At the r2SCAN+rVV10 level, orthorhombic Rb3PtO2 in Pnnm, #58 shows an energy separation to the next valence band of the same spin of 0.00 eV.

At the r2SCAN level, Cs2HgOsF6 in C2/m shows an energy separation to the next valence band of the same spin of 1.99 eV and an energy separation between the spin-up and spin-down valence-band maxima of 0.61 eV.

At the r2SCAN+rVV10 level, tetragonal Rb3Pd2Br7 in I4/mmm, #139 shows an energy separation to the next valence band of the same spin of 0.00 eV.

At the r2SCAN+rVV10 level, Cs2Ag2PuSe4 in C2/m shows an energy separation to the next valence band of the same spin of 0.00 eV.

According to r2SCAN+U+rVV10, trigonal LiBiMnBr6 in P-31c, #163 has an energy separation to the next valence band of the same spin of 0.00 eV.

At the r2SCAN level, SrCa2SbO6 in P1 shows an energy separation to the next valence band of the same spin of 0.01 eV.

According to r2SCAN, tetragonal Li2Cu2O(SO4)2 in P42, #77 has an energy separation to the next valence band of the same spin of 0.00 eV.

At the r2SCAN+U level, rhombohedral FeCr(PO4)2 in R3, #146 shows an energy separation to the next valence band of the same spin of 0.00 eV and an energy separation between the spin-up and spin-down valence-band maxima of 0.61 eV.